With r2SCAN molecular dynamics, we obtain for one impact of a neutral 50 eV Ar atom on β-Si₃N₄(0001) (clean, reconstructed surface) (incident at 75° from the normal, on a line that passes 1.55 Å from N 0.5 Å below the top and 1.64 Å from Si 0.9 Å below the top, slab at 0 K) (remark: one trajectory, not a mean) a maximum depth d_max of Ar below the topmost host atom (negative above it) of -0.90 Å, a closest approach d_min of the incident particle to any N atom of 1.87 Å, a closest approach d_min of the incident particle to any Si atom of 1.95 Å, a peak recoil kinetic energy of any single Si atom in the slab of 0.78 eV and a peak recoil kinetic energy of any single N atom in the slab of 2.62 eV.